Calculated properties

compound  symmetry  system  functional  remark  formation energy from the elements [eV/atom]
TiFeCoSi  P4222  -  PET-OMat-S (machine-learned potential)  -  -0.51
ZrMnCoSn  F-43m, no. 216  -  r2SCAN meta-GGA  -  -0.09
oxygen difluoride  Pnma, no. 62  -  SevenNet-0 (machine-learned potential)  doubtful: it includes the strain energy of another functional's geometry  0.17
Al$_{6}$C$_{3}$N$_{2}$  R-3m, no. 166  -  HSE06 hybrid DFT  doubtful: it includes the strain energy of another functional's geometry  -0.60
ordered In$_{4}$BiAs$_{0.5}$P$_{1.5}$  Pm, no. 6  -  SCAN+rVV10  doubtful: it includes the strain energy of another functional's geometry  -0.07
Sr2Ti3O8  C2/m  -  MACE-MPA-0 (machine-learned potential)  -  -3.25
YZr$_{2}$N$_{3}$  I4/mmm, no. 139  -  PET-OMAD-S (machine-learned potential)  -  -1.93
CrSeSO$_{8}$  Cm, no. 8  -  rev-vdW-DF2  -  -1.13
TaSn$_{2}$S$_{6}$  C2/m, no. 12  -  r2SCAN+D3(BJ)  -  -0.78
D022 NbPd3  I4/mmm  -  HSE06 hybrid DFT  doubtful: it includes the strain energy of another functional's geometry  -0.55
ordered ZrW$_{0.5}$Mo$_{0.5}$S$_{4}$  Pmm2, no. 25  -  r2SCAN+D3(BJ)  -  -1.21
ordered Cd$_{0.2}$Hg$_{0.2}$Zn$_{0.6}$Te  R3m, no. 160  -  r2SCAN-L  doubtful: it includes the strain energy of another functional's geometry  -0.43
TaSn$_{2}$  Fddd, no. 70  -  GGA-PBEsol  -  -0.10
Al$_{4}$N$_{2}$PSb  Cm, no. 8  -  r2SCAN+rVV10  -  -0.18
ordered CoPdGe$_{0.5}$Si$_{0.5}$  P4mm, no. 99  -  SevenNet-l3i5 (machine-learned potential)  -  -0.18
NbWIr6  P-6m2  -  PET-OMAD-S (machine-learned potential)  -  -0.50
TiCo$_{6}$Al$_{5}$  Cmmm, no. 65  -  GGA-PBEsol  -  -0.62
ordered Cs$_{0.5}$K$_{0.5}$NaTe  I-4m2, no. 119  -  GGA-PBEsol  -  -0.99
lithium pertechnetate  Cmcm, no. 63  -  GGA-PBEsol  doubtful: two programs disagree under PBEsol  -1.76
ScSn$_{2}$TaO$_{6}$  Fm-3m, no. 225  -  TPSS  -  -2.31
Al$_{2}$Bi$_{2}$Se$_{5}$  P-3m1, no. 164  -  rev-vdW-DF2  -  -0.47
InAlS$_{2}$Se  Cmc2$_{1}$, no. 36  -  rev-vdW-DF2  -  -0.85
Fe$_{12}$Mn$_{3}$Ni  Pm-3m, no. 221  -  PET-OMat-S (machine-learned potential)  -  0.05
Au$_{6}$Ge$_{5}$  C2/m, no. 12  -  HSE06 hybrid DFT  doubtful: it includes the strain energy of another functional's geometry  0.15
ScPd$_{2}$Co  P4/mmm, no. 123  -  GGA-PBEsol  -  -0.53
C$_{10}$H$_{8}$Br$_{2}$Cl$_{2}$Sb$_{2}$Pt  P-1, no. 2  -  HSE06+D3(BJ)  -  0.07
Au4Ag3CdIn  P-1  P-1 order with 67% unlike pairs  r2SCAN meta-GGA  -  -0.14
Ga$_{4}$Al$_{3}$Sb$_{4}$As$_{3}$  Imm2, no. 44  -  PET-OMat-S (machine-learned potential)  -  -0.21
Nb$_{3}$Mn$_{5}$Co$_{3}$Zn  P3m1, no. 156  -  HSE06 hybrid DFT  doubtful: it includes the strain energy of another functional's geometry  0.58
MoNbV$_{2}$C$_{3}$  R3m, no. 160  -  MS-PBEl  doubtful: it includes the strain energy of another functional's geometry  -0.35
K$_{4}$AuI$_{2}$Cl  Imma, no. 74  -  PET-OMAD-S (machine-learned potential)  -  -1.28
Ti$_{7}$FeN$_{2}$  Fm-3m, no. 225  -  GGA-PBEsol  not the ground state  -0.80